GeSi3O8 (space group #5) (+2.4% biaxial strain in (001), no Poisson relaxation) was studied in r2SCAN, where its mean NN distance equals 1.625 Å, its minimum first-shell distance around O equals 1.611 Å and its maximum distance from O to its first-shell neighbors equals 1.740 Å. NiTbSb (space group #216) was studied in LDA, where its unit cell dimension a equals 6.218 Å, its crystal density equals 9.374 g/cm3 and its mean NN distance equals 2.693 Å. As measured, NiTbSb (F-43m) has a = 6.304 Å (MgAgAs type (half-Heusler)). FeBa2I6 (space group #225) was studied in LDA (remark: doubtful), where its formation energy equals -1.46 eV per atom. Within r2SCAN, KI (space group #225) is found to have a m.p. of 876.3 K, a Poisson's ratio (Hill) of 0.274, a polycrystalline longitudinal elastic wave velocity v_l of 2.626 km s⁻¹, a polycrystalline shear wave velocity of 1.465 km s⁻¹ and a Debye temperature from elastic constants of 136.9 K. Measurements on it find a melting point of 685 °C, a Poisson's ratio of 0.3, a longitudinal speed of sound of 2.54 km/s (rock salt, single crystal, 298 K, Hill average of single-crystal constants, ultrasonic pulse), a transverse speed of sound of 1.375 km/s (rock salt, single crystal, 300 K, Hill average of single-crystal constants, ultrasonic pulse) and a Debye temperature of 132 K (cubic). A 2D sheet of SnSb2Te4 was studied in LDA, where its ionization potential equals 4.98 eV. SnTiCa2O6 (space group #25) was studied in mBJ, where its computed smallest valence-to-conduction band gap at the same k-point equals 4.117 eV. Within r2SCAN, AlMg (space group #123) is found to have a bulk modulus B of 61 GPa. Ag3LiSn2H4 (space group #5) was studied in r2SCAN, where its DOS within ~0.2 eV of E_F equals 0.183 states/eV per atom. Within rev-vdW-DF2, MoWSeTe2S (space group #156) is found to have a mean atomic volume of 22.0 Å³/atom. Within MEAM (force field), hcp Ti (under biaxial strain of +0.8% in the (0001) plane) is found to have a strain energy per atom of 1.302 meV per atom and an average in-plane normal stress (+ tensile, − compressive) of 1.457 GPa. Within MEAM (force field), MnFe4Co3 (space group Pm) (remark: without LO-TO splitting) is found to have a highest optical phonon frequency at Γ of 311 cm-1. A sheet of GeSe was studied in r2SCAN (remark: doubtful: it relaxed to a cell whose proportions differ from the given one's by over 8%), where its conduction-band effective mass equals 0.29 m_0. Within PBE+D3(BJ), Mo3WSeTe7 (space group #6) (uniaxial strain ε = +1% along [100]) is found to have a mean atomic volume of 23.9 Å³/atom. Within PBEsol, ZrTaGe2 (space group #65) (at 5 gigapascals) is found to have a DOS within ~0.2 eV of E_F of 0.430 states/eV per atom and a Fermi-surface average of v_F of 5.342 10⁵ m/s. corundum-type Ga2O3 was studied in PBE+D2 (remark: doubtful: it includes the strain energy of another functional's geometry), where its formation energy equals -1.91 eV per atom. As measured, Ga2O3 (C2/m) has a formation enthalpy of -1079 kJ/mol. Within r2SCAN, Cu2La (space group #191) is found to have a formation energy of -0.21 eV per atom.